First-principles data

| Crystal | System | Functional | Remark | kB T² d ln k/dT for the reaction from the adsorbed state at 250 °C [eV] | lg(k/s⁻¹) for the reaction starting from the adsorbed state, 250 °C | log10 of the backward rate constant (s⁻¹) at 250 °C | log10 of the reactive sticking probability at 250 °C |
|---|---|---|---|---|---|---|---|
| amorphous SiO2 with 4.1 OH per nm² | reaction O-H* + AsH3 → O-AsH2* + H2, 1.45 nm² cell, gas at 10 Pa | transition-state theory on rev-vdW-DF2//r²SCAN+rVV10 | this method missed its lab check on sticking probabilities; one patch of a glass that a learned potential made; the slab has a lower form; with estimated vibrations | 2.47 | -11.8 | -4.7 | -23.7 |